- Ga–N bond cleavage in Ga(OH)₂(H₂O)-NH₂ (a cluster model of GaN) by H₃PO₄ in aqueous solution, plus 3 explicit H2O, etchant conc. 1 M, route beginning with attachment of the incoming group to the metal: r2SCAN-D4/SMD//B3LYP-D4 (remark: this method missed its lab check; the metal has fewer neighbors than in many solids, so may react far more easily than its film; the metal may hold too few waters; ωB97M-V's barriers on metals are below measured ones) activation free energy at 25 °C (largest rise from the reactants or any earlier minimum) 51.8 kJ mol⁻¹, log10 k (Eyring, per bond, k in s⁻¹, 25 °C, 1 M etchant) 3.7
- monoclinic Hf₀.₅Zr₀.₅O₂ of space group P21/c doped with La at a 6.25% cation-site fraction and F at a 3.12% anion-site fraction, fully relaxed, single Hf₁₅Zr₁₅La₂O₆₂F₂ SQS: r2SCAN+rVV10 (remark: not checked against measurements) total energy difference with respect to the polar Pca2_1 polymorph -20.5 meV per formula unit